Task: estimate the r2SCAN result for TiNbMn$_{2}$Ga (I4mm, #107).
Answer: volume per atom 14.5 Å³/atom

Task: estimate the r2SCAN+rVV10 result for NaLiTeO4 (P2/m).
Answer: theoretical density 4.24 g cm⁻³ and cohesive energy (E$_{coh}$) 3.99 eV per atom